DFT results

According to r2SCAN ΔSCF, an added Al atom (bonded to 5 O at 1.78 to 1.97 Å; 2.4 Å into the monoclinic ZrO2(010) from the electrode's outer plane) at Al on N's site (2.4 Å into the monoclinic ZrO2(010) from the electrode's outer plane) in a stack of TiN(001)/m-ZrO2(010)/TiN(001) stack (remark: atoms' shifts narrowly missed their lab check; one small model of the interface; the stack has a lower, rebuilt form; includes a wider rearrangement of the stack; atoms move off their sites; the stack's own moments are left out; the oxide's binding energies are probably too high) has a core-level Al 2p binding energy (from the Fermi level, calibrated to one measured line) of 75.28 eV.
At the PBEsol ΔSCF on HSE06 geometries level, an added Al atom (bonded to 5 O at 1.84 to 1.91 Å; 0.3 Å into the amorphous In2O3 from the interface) at Al on In's site with added H (charge +1; 1.0 Å into the amorphous HfO2 from the interface) in a stack of amorphous In2O3 with an amorphous HfO2 overlayer (remark: atoms' shifts narrowly missed their lab check; one small model of the interface) shows a core-level Al 2p binding energy (from the valence band maximum of amorphous In2O3, calibrated to one measured line) of 72.72 eV.
According to PBEsol ΔSCF on r2SCAN geometries, an Al atom (bonded to 1 N at 2.07 Å and 5 Ti at 2.65 to 3.00 Å; bonded to the added N; in the electrode's outer plane) at interstitial N (0.3 Å outside the electrode's outer plane) in a stack of Ti3AlC(001)/amorphous HfO2/Ti3AlC(001) (remark: atoms' shifts narrowly missed their lab check; one small model of the interface; the stack's own moments are left out) has a core-level Al 2p binding energy (from the Fermi level, calibrated to one measured line) of 72.55 eV.